Simulation summary

Formula  System  Method  Remark  0 K thermochemical threshold energy [eV]
gas-phase dissociative ionization e⁻ + RhCp(CO)(NCMe) → RhCp(NCMe) + CO⁺ + 2 e⁻  NCMe: acetonitrile  ωB97M-V//ωB97X-D3(BJ)  not checked against measurements  16.18
the gas-phase dissociative electron attachment e⁻ + InF2 → InF⁻ + F  -  PBE0-D3(BJ)//ωB97X-D3(BJ)  not checked against measurements  2.24
gas-phase dissociative electron attachment e⁻ + InMe(OH)2 → In(OH)2⁻ + CH3  -  PBE0-D3(BJ)//ωB97X-D3(BJ)  not checked against measurements  0.26
gas-phase ion-pair formation e⁻ + ZrMeF2 → ZrMeF⁺ + F⁻ + e⁻  -  r2SCAN-D4//ωB97X-D3(BJ)  not checked against measurements  10.28
gas-phase dissociative ionization e⁻ + YCl3(OMe2) → YCl3 + Me2O⁺ + 2 e⁻  -  ωB97M-V//ωB97X-D3(BJ)  not checked against measurements  11.16
gas-phase DEA channel Ir(CO)₂(NO) + e⁻ → Ir(CO)(NO)⁻ + CO  -  ωB97M-V//ωB97X-D3(BJ)  not checked against measurements; spin-contaminated  0.09
gas-phase dissociative ionization e⁻ + HfCl(OMe)3 → Hf(OMe)3⁺ + Cl + 2 e⁻  -  PBE0-D3(BJ)//ωB97X-D3(BJ)  not checked against measurements  11.31
the gas-phase ion-pair formation e⁻ + RuClBr2 → RuClBr⁺ + Br⁻ + e⁻  -  B2GP-PLYP-D3(BJ)//ωB97X-D3(BJ)  not checked against measurements  8.24
gas-phase dissociative ionization e⁻ + nBu → 1-C4H8⁺ + H + 2 e⁻  parent molecule: butyl radical  ωB97M-V//ωB97X-D3(BJ)  not checked against measurements  10.69
gas-phase dissociative ionization e⁻ + TaCl4(StBu) → TaCl3(StBu)⁺ + Cl + 2 e⁻  -  r2SCAN-D4//ωB97X-D3(BJ)  not checked against measurements  10.13
gas-phase dissociative electron attachment e⁻ + SiMeCl3 → SiCl3 + CH3⁻  -  CCSD(T)//ωB97X-D3(BJ)  not checked against measurements  3.97
gas-phase ion-pair process e⁻ + TaCl(NH₂) → TaCl⁺ + NH₂⁻ + e⁻  -  B2GP-PLYP-D3(BJ)//ωB97X-D3(BJ)  not checked against measurements; a ground state's spin is unsure  11.45
CHFBr + H⁻ channel of DEA to gaseous CH₂FBr  -  PBE0-D3(BJ)//ωB97X-D3(BJ)  not checked against measurements  3.46
gas-phase dissociative electron attachment e⁻ + IrCp(CO)(CNMe) → IrCp(CO)⁻ + CNMe  CNMe: methyl isocyanide  r2SCAN-D4//ωB97X-D3(BJ)  not checked against measurements  1.48
gas-phase DI channel e⁻ + RuHCl₂ → 2e⁻ + RuHCl⁺ + Cl  -  ωB97M-V//ωB97X-D3(BJ)  not checked against measurements  12.29
dissociative electron ionisation of an isolated RuH(CO)₃ molecule into RuH(CO)₂⁺, neutral CO and 2 outgoing electrons  -  PBE0-D3(BJ)//ωB97X-D3(BJ)  not checked against measurements  9.16
gas-phase ion-pair formation e⁻ + ZnEtCl → ZnEt⁺ + Cl⁻ + e⁻  -  B2GP-PLYP-D3(BJ)//ωB97X-D3(BJ)  not checked against measurements  8.00
gas-phase dissociative electron attachment e⁻ + ZnCl2(SMe2) → ZnCl(SMe2)⁻ (as loosely held pieces) + Cl  -  B2GP-PLYP-D3(BJ)//ωB97X-D3(BJ)  not checked against measurements  2.69
gas-phase dissociative electron attachment e⁻ + SiI(NMe2)3 → SiI(NMe2)2⁻ + NMe2  -  r2SCAN-D4//ωB97X-D3(BJ)  not checked against measurements  1.91
the gas-phase dissociative ionization e⁻ + CH2FCF3 → CF3CHF⁺ + H + 2 e⁻  parent molecule: 1,1,1,2-tetrafluoroethane  r2SCAN-D4//ωB97X-D3(BJ)  -  13.81
the gas-phase dissociative electron attachment e⁻ + Rh(EtCp)(C2H4) → Rh(EtCp)⁻ + C2H4  -  PBE0-D3(BJ)//ωB97X-D3(BJ)  not checked against measurements  1.32
polar dissociation of an isolated CH₃CF₃ molecule by electron impact to isomerized CF₃CH₂⁺ and H⁻  parent molecule: 1,1,1-trifluoroethane  PBE0-D3(BJ)//ωB97X-D3(BJ)  not checked against measurements  12.71
gas-phase ion-pair process e⁻ + Fe(NO)₂ → Fe(NO)⁺ + NO⁻ + e⁻  -  r2SCAN-D4//ωB97X-D3(BJ)  not checked against measurements  9.69
gas-phase dissociative ionization e⁻ + PCl2(NEt2) → PCl2 + NEt2⁺ (rearranged) + 2 e⁻  -  r2SCAN-D4//ωB97X-D3(BJ)  not checked against measurements  8.02